Q: What does ωB97X-D3(BJ) give for gaseous RhOBr2⁻ (triplet, anion of: dibromooxorhodium)?
A: The Hirshfeld charge on Rh is 0.25 e, the Hirshfeld charge on O is -0.34 e, the net charge on each Br atom from Hirshfeld population analysis is -0.45 e, the Hirshfeld Nα − Nβ for the Rh atom is 1.14, the Hirshfeld Nα − Nβ for the O atom is 0.74 and the integrated spin density on each Br atom (Hirshfeld partitioning) is 0.06.

Q: What does harmonic transition-state theory on rev-vdW-DF2 give for the MoSi₂(110) surface step MoO₂Cl₂(a) → MoO₂Cl(a) + Cl(a) (tetragonal phase, Mo/Si-terminated) (remark: this method missed its lab check on barriers; it probably has a faster way to split)?
A: The log10(kf/s⁻¹) at 200 °C is 10.2, the log10(kf/s⁻¹) at 300 °C is 10.8, the log10(kf/s⁻¹) at 400 °C is 11.1, the log10 of the reverse rate constant in s⁻¹ at 300 °C, per site at unit coverages is 10.1 and the log10 of the reaction probability per incident gas molecule at 300 °C is 0.0.

Task: estimate the ωB97X-D3(BJ) result for gaseous GaHF (name: fluorohydridogallium).
Answer: Ga–H distance 1.602 Å, Ga–F distance 1.771 Å and fluorine–gallium–hydrogen angle 114 degrees

Task: estimate the DFT-r2SCAN result for the intrinsic stacking fault on (111) in a random fcc Ag0.75Pd0.25 alloy (without segregation) (remark: this method missed its lab check).
Answer: specific fault energy 30.4 mJ/m²

Task: estimate the ωB97M-V//ωB97X-D3(BJ) result for the gas-phase dissociative ionization e⁻ + SeCl(OEt) → SeCl + OEt⁺ (rearranged) + 2 e⁻ (remark: not checked against measurements).
Answer: thermodynamic threshold (T = 0 K) 8.53 eV

Q: What does ωB97M-V/SMD//B3LYP-D4 give for the aqueous cleavage of the Sn-O bond of Sn(OH)3-OGa(OH)2(H2O) (a cluster model of an oxide of In, Ga, Zn or Sn, such as IGZO or ITO) by acid hydrolysis with H3O⁺ (3 further explicit waters, etchant at 1 mol/L, hydrolysis) (remark: this method missed its lab check; the metal has fewer neighbors than in many solids, so may react far more easily than its film; the metal may hold too few waters; ωB97M-V's barriers on metals are below measured ones; forms with a further bridge, which can be much lower, were left out)?
A: The contribution of the gas-phase electronic energy to Δ‡G at T = 25 °C is 54.5 kJ/mol, the solvation part of ΔG_act (continuum model, T = 25 °C) is -5.4 kJ/mol, the ZPE contribution to ΔG‡ at 25 °C is -5.3 kJ/mol, the ΔH_therm contribution to ΔG‡(25 °C) is -1.1 kJ/mol and the entropic contribution (−TΔS‡) to the Gibbs free energy of activation at 25 °C is 0.9 kJ/mol.

Q: What does PBEsol on rescaled r²SCAN geometries give for an unsupported (111) film with a thickness of 1.07 nm, made of cubic NiAl (nickel monoaluminide) [Pm-3m, #221] (13 atomic layers, both faces Al-terminated, with 7.1 H atoms/nm² adsorbed in an ordered layer on the top face)?
A: The Fermi-level DOS normalized per conductor atom is 0.632 states/(eV atom).

Task: estimate the DFT-HSE06 result for W substituting for Al (W_Al) in monoclinic Al₇BN₈ [Cm, #8] (an ordered alloy, on the 4b site with 4 N neighbours at a mean 1.90 Å) (remark: spin-orbit coupling matters here, and is left out; less sure for a partly filled d or f shell; the host's gap may be too narrow).
Answer: E(+3/+2) - E_VBM 2.12 eV, E_CBM - E(+3/+2) 2.93 eV, E(+2/+1) - E_VBM 2.64 eV, E_CBM - E(+2/+1) 2.41 eV, E(+1/0) - E_VBM 3.43 eV and donor ionization energy (+1/0) 1.62 eV

Task: estimate the LAK on r²SCAN geometries result for a Ga atom (bonded to 4 O at 1.82 to 1.89 Å) in amorphous In-Ga-Zn oxide (In:Ga:Zn = 10:1:1) (defect-free, quenched sample 2) (remark: such values missed their lab check; a learned potential made the glass).
Answer: ⁷¹Ga quadrupole coupling constant (C_Q) 16.5 MHz

Task: estimate the CCSD(T)//PBE0-D3(BJ) result for the gas-phase reaction BMe2(OiPr) → BMe(OiPr) + Me (remark: not checked against measurements).
Answer: bond dissociation enthalpy at 298 K 423.4 kJ/mol

Task: estimate the r²SCAN+SOC + Boltzmann transport result for AlB2-type TaB2 [P6/mmm] (remark: the same calculation in r2SCAN missed its lab check; the phonons aren't converged).
Answer: a-axis phonon-limited resistivity at 295 K 13.0 μΩ-cm, c-axis phonon-limited resistivity at 295 K 12.2 μΩ-cm and phonon-limited electrical resistivity at 295 K, averaged over directions 12.7 μΩ-cm

Task: estimate the r²SCAN+rVV10 result for the reaction Me* + H* → CH4 (ligand's removal by adsorbed hydrogen; following CH4 → Me* + H*) on uncovered Ru(0001) surface (1.01 nm² cell) (remark: not checked against measurements).
Answer: activation barrier 1.18 eV and reverse barrier from the adsorbed products 0.64 eV